Simulation summary

amorphous HfO2 with 6.7 OH per 100 Å² of surface, tris(methylcyclopentadienyl)yttrium adsorbed on a full inhibitor layer of (dimethylamino)trimethylsilane (bound by SiMe3(NMe2) + H* → SiC3H9* + C2H7N; 2.5 per nm²), less one molecule per cell,, 1.19 nm² surface unit cell by transition-state theory on ωB97M-V//r2SCAN+rVV10 (remark: not checked against measurements; one patch of a glass that a learned potential made; with estimated vibrations) → Arrhenius E_des for intact molecular desorption at 250 °C 1.19 eV, log10 of the first-order rate constant for molecular desorption in s⁻¹ at 150 °C 4.0, log10 of the first-order rate constant for molecular desorption in s⁻¹ at 250 °C 6.8, log10 of the first-order rate constant for molecular desorption in s⁻¹ at 350 °C 8.6